Calculated properties

Task: estimate the HSE06@PBE result for an ultrathin sheet of BiSbTe3 (biaxial strain ε∥ = -1.5%).
Answer: ionization potential 5.0 eV

Q: What does r2SCAN+D3(BJ) give for elemental silicon (Pm-3m, No. 221) (under biaxial strain of -1% in the (111) plane)?
A: The density of states within about 0.2 eV of the Fermi level is 0.382 states/eV per atom, the mean Fermi velocity is 13.51 10⁵ m/s, the energy relative to the unstrained cell is 1.509 meV/atom and the mean in-plane stress, positive in tension is -1.301 GPa.

Task: estimate the PBE+U result for the cobalt silver fluoride Co2AgF6 (P42/mnm, No. 136).
Answer: largest spin moment on one atom 2.890 μB

Q: What does GGA-PBE give for the yttrium scandium aluminum oxide Y2ScAlO6 (P4/mmm, No. 123)?
A: The calculated band gap is 2.4 eV.

Q: What does GGA-PBE give for the Mo-Ag compound MoAg (Cmmm, No. 65) (uniaxial [001] strain of +1%) (remark: without LO-TO splitting)?
A: The top optical phonon is 193 cm⁻¹.

Q: What does SevenNet-l3i5 (machine-learned potential) give for cubic lead(II) titanate (Pm-3m, No. 221) (Pmmm initial structure)?
A: The energy relative to the P4mm structure is 42.33 meV/atom.

Task: estimate the GGA-PBE result for an ultrathin sheet of vanadium(IV) telluride.
Answer: work function 4.6 eV

Task: estimate the PET-MAD-S 1.6+D3(BJ) (machine-learned potential) result for an ultrathin sheet of Hf2TeSeS2 (biaxial strain ε∥ = +0.5%).
Answer: energy relative to the unstrained cell 0.475 meV/atom and mean in-plane stress, positive in tension 0.372 N/m

Task: estimate the GGA-PBEsol result for CuAu-ordered Ga2AsSb (P-4m2).
Answer: lattice constant a 4.178 Å, lattice constant c 5.901 Å, density 5.420 g/cm³ and mean distance to the nearest neighbour 2.531 Å

Task: estimate the GGA-PBEsol result for ruthenium monosilicide (P-6m2, No. 187) (remark: without LO-TO splitting).
Answer: top optical phonon 397 cm⁻¹

Task: estimate the GW (G0W0@PBE) result for ordered W0.25Mo0.75S2 (Pmm2, No. 25) (under biaxial strain of +3% in the (010) plane).
Answer: calculated band gap 0.9 eV

Task: estimate the MACE-MPA-0 (machine-learned potential) result for LuVAg (Fmm2) (remark: doubtful: it relaxed to a cell whose proportions differ from the given one's by over 8%).
Answer: energy of formation 0.2 eV per atom

Q: What does GLLB-SC give for monoclinic LiYO2 (P21/c, No. 14) (under biaxial strain of +1.2% in the (001) plane)?
A: The mean electron mass is 0.53 electron masses.

Task: estimate the PBE+D3(BJ) result for Sb2SSeTe (R3m, No. 160) (under biaxial strain of +0.75% in the (0001) plane) (remark: without LO-TO splitting).
Answer: top optical phonon 225 cm⁻¹

Q: What does HSE06@PBE give for ordered Ga0.5Al0.5Sb (Pm, No. 6)?
A: The calculated band gap is 1.1 eV.

Task: estimate the GGA-PBE result for Tl3PBr6 (Fm-3m).
Answer: volume 36 Å³ per atom

Q: What does GGA-PBE give for the Pt-Pd-Au-In compound PtPdAuIn (Pmm2, No. 25) (under biaxial strain of +1% in the (001) plane)?
A: The volume is 17 Å³ per atom.

Task: estimate the GGA-PBEsol result for the scandium indium gallium selenide Sc2InGaSe6 (R3, No. 146) (under biaxial strain of +2% in the (0001) plane).
Answer: lattice constant a 6.852 Å, lattice constant c 17.70 Å, density 5.180 g/cm³, mean distance to the nearest neighbour 2.640 Å, shortest distance from Se to its first shell of neighbours 2.613 Å and longest distance from Se to its first shell of neighbours 2.833 Å

Task: estimate the GGA-PBEsol result for BaAlSiH (P3m1, No. 156) ((0001) in-plane biaxial strain of -2.4%, no out-of-plane cell relaxation) (remark: without LO-TO splitting).
Answer: top optical phonon 1253 cm⁻¹

Task: estimate the rSCAN result for the Ti-Nb-Cu compound TiNbCu6 (Pmm2, No. 25) (remark: doubtful: it includes the strain energy of another functional's geometry).
Answer: energy of formation 0.0 eV per atom

Q: What does GGA-PBE give for the Ti-V-Fe compound TiVFe2 (P4/mmm, No. 123)?
A: The net moment is 0.2 μB per atom.

Task: estimate the HSE06@PBE result for Ca2MgHgN2I2 (Cmm2, No. 35).
Answer: calculated band gap 1.9 eV

Task: estimate the DFT-LDA result for MgGeO2 (P4mm, No. 99).
Answer: mean electron mass 0.56 electron masses

Q: What does PBE+D3(BJ) give for w-aluminium nitride (at 3 GPa)?
A: The calculated smallest direct gap is 4.264 eV.
In experiments on AlN (hexagonal, P63mc) at ambient pressure, the band gap is 6.0 eV.